Simulation summary

compound	system	functional	remark	electronic reaction energy [eV]	reaction free energy with each gas at 1 bar (200 °C) [eV]	reaction free energy with each gas at 1 bar (300 °C) [eV]	reaction free energy with each gas at 1 bar (400 °C) [eV]
the reaction Ru(CH2CHCH2)2(cod)(g) + 3/2 (CH3)3CNH2(g) → Ru(s) + 37/6 CH3CHCH2(g) + 3/2 HCN(g)	cod: 1,5-cyclooctadiene	RPBE//rev-vdW-DF2	this method missed its lab check, putting depositions too far uphill	1.42	-4.04	-5.07	-6.09